Simulation summary

Compound  Symmetry  Method  Remark  Formation energy [eV per atom]
KLiSe  P-6m2  WC  -  -1.23
intermetallic Nb2RuCu  #65  HSE06  -  -0.10
tantalum tungsten titanium carbide Ta2WTi2C5  #156  PBEsol  -  -0.24
AlIn3AsSb3  #6  r²SCAN+D3(BJ)-ATM  -  -0.24
intermetallic Ir2Ag5  #12  LDA  doubtful: it includes the strain energy of another functional's geometry  0.37
MgZrF6  R-3  TM  doubtful: it relaxed to a cell whose proportions differ from the given one's by over 8%  -3.74
L12 Rh3Ta  #221  PET-OMat-S (machine-learned potential)  -  -0.61
CrNbWN3  P3m1  PET-OMat-S (machine-learned potential)  not the ground state  -0.61
titanium tungsten indium carbide TiWInC  #187  PBEsol  -  -0.39
NbW3Mo6  Amm2  PET-OMat-S (machine-learned potential)  -  -0.05
Zr3B4  Immm  HSE06  doubtful: it includes the strain energy of another functional's geometry  -0.91
ordered HgS0.8Te0.2  #160  PBEsol+D3(BJ)  -  -0.25
hafnium titanium telluride Hf2TiTe6  #148  LDA  doubtful: it includes the strain energy of another functional's geometry  -0.75
CuLa3SiSe7  #173  r²SCAN+D3(BJ)  -  -1.71
CrP4  Immm  PET-OMat-S (machine-learned potential)  -  0.10
manganese indium boride Mn2InB2  #65  r2SCAN  -  -0.03
scandium zirconium oxide ScZr3O  #221  OFR2  -  -1.14
InGaSSe  Cm  r²SCAN-L  doubtful: it includes the strain energy of another functional's geometry  -0.62
yttrium hafnium niobium oxide YHfNbO6  #163  SevenNet-0 (machine-learned potential)  -  -3.21
ordered Sc2S0.5Se2.5  #12  vdW-DF  doubtful: it includes the strain energy of another functional's geometry  -1.80
SrRhAs  P63/mmc  GAM  -  -0.47
HgPb3Se2Te2  #160  LDA  -  -0.33
Sr4CdCuP2As2  Pm  r2SCAN  -  -0.96
IrSb2  Fm-3m  PBEsol  -  -0.17